Simulation summary

## MnO(SeO4) (C2/c, #15)
r²SCAN+U results
Mn 3d PDOS per atom integrated over occupied states: 4.8
normalized first moment of the occupied Mn 3d projected density of states about the VBM: -4.14 eV
Se 4p PDOS per atom integrated over occupied states: 1.4
normalized first moment of the occupied Se 4p projected density of states about the VBM: -7.00 eV
O 2p PDOS per atom integrated over occupied states: 4.8
normalized first moment of the occupied O 2p projected density of states about the VBM: -3.56 eV

## AgAuBi (P4/nmm, #129)
DFT-r2SCAN results
Ag 4d PDOS per atom integrated over occupied states: 9.9
occupied Ag 4d band center relative to the Fermi level: -4.80 eV
Au 5d PDOS per atom integrated over occupied states: 9.7
occupied Au 5d band center relative to the Fermi level: -4.65 eV
Bi 6s PDOS per atom integrated over occupied states: 1.9
occupied Bi 6s band center relative to the Fermi level: -11.06 eV

## AgZnSn (I4/mmm, #139)
DFT-r2SCAN results
Sn 5p PDOS per atom integrated over occupied states: 2.6
occupied Sn 5p band center relative to the Fermi level: -3.21 eV

## FePd6 (C2/m, #12)
DFT-r2SCAN results
Fe 3d PDOS per atom integrated over occupied states: 6.3
occupied Fe 3d band center relative to the Fermi level: -4.03 eV
Pd 4d PDOS per atom integrated over occupied states: 9.3
occupied Pd 4d band center relative to the Fermi level: -2.72 eV

## Ni2CoTe3 (P2_1/m, #11)
r²SCAN+rVV10 results
Ni 3d PDOS per atom integrated over occupied states: 8.9
occupied Ni 3d band center relative to the Fermi level: -2.19 eV
Co 3d PDOS per atom integrated over occupied states: 7.8
occupied Co 3d band center relative to the Fermi level: -2.26 eV
Te 5s PDOS per atom integrated over occupied states: 1.9
occupied Te 5s band center relative to the Fermi level: -11.84 eV

## HfPt5Au2 (I4/mmm)
DFT-r2SCAN results
Hf 5d PDOS per atom integrated over occupied states: 2.8
occupied Hf 5d band center relative to the Fermi level: -3.90 eV
Pt 5d PDOS per atom integrated over occupied states: 9.0
occupied Pt 5d band center relative to the Fermi level: -3.31 eV
Au 5d PDOS per atom integrated over occupied states: 9.7
occupied Au 5d band center relative to the Fermi level: -4.31 eV

## ScZr4Ni5Sn5 (R3m, #160)
DFT-r2SCAN results
Sn 5s PDOS per atom integrated over occupied states: 1.4
occupied Sn 5s band center relative to the Fermi level: -7.51 eV
Sn 5p PDOS per atom integrated over occupied states: 3.2
occupied Sn 5p band center relative to the Fermi level: -2.32 eV

## C9H12CuN4O4 (P-1, #2)
r²SCAN+rVV10 results
N 2p PDOS per atom integrated over occupied states: 3.6
normalized first moment of the occupied N 2p projected density of states about the VBM: -4.79 eV
H 1s PDOS per atom integrated over occupied states: 0.6
normalized first moment of the occupied H 1s projected density of states about the VBM: -5.92 eV

## Au2GaAl3 (P-4m2)
DFT-r2SCAN results
Au 5d PDOS per atom integrated over occupied states: 9.5
occupied Au 5d band center relative to the Fermi level: -6.23 eV
Ga 4s PDOS per atom integrated over occupied states: 1.2
occupied Ga 4s band center relative to the Fermi level: -6.77 eV
Ga 4p PDOS per atom integrated over occupied states: 2.3
occupied Ga 4p band center relative to the Fermi level: -3.70 eV

## skutterudite EuFe4P12
DFT-r2SCAN results
Eu 5d PDOS per atom integrated over occupied states: 2.2
Eu 4f PDOS per atom integrated over occupied states: 6.7
occupied Eu 4f band center relative to the Fermi level: -0.79 eV
Fe 3d PDOS per atom integrated over occupied states: 7.0
occupied Fe 3d band center relative to the Fermi level: -1.62 eV
P 3p PDOS per atom integrated over occupied states: 3.4

## Gd5Y11O24 (P1)
DFT-r2SCAN results
Gd 5d PDOS per atom integrated over occupied states: 1.2
normalized first moment of the occupied Gd 5d projected density of states about the VBM: -2.05 eV
Gd 4f PDOS per atom integrated over occupied states: 7.1
normalized first moment of the occupied Gd 4f projected density of states about the VBM: -1.79 eV
Y 4d PDOS per atom integrated over occupied states: 1.2
normalized first moment of the occupied Y 4d projected density of states about the VBM: -2.04 eV

## HfRh5Zn2 (I4/mmm, #139)
DFT-r2SCAN results
Hf 5d PDOS per atom integrated over occupied states: 2.8
occupied Hf 5d band center relative to the Fermi level: -2.92 eV
Rh 4d PDOS per atom integrated over occupied states: 8.4
occupied Rh 4d band center relative to the Fermi level: -2.47 eV
Zn 3d PDOS per atom integrated over occupied states: 10
occupied Zn 3d band center relative to the Fermi level: -7.01 eV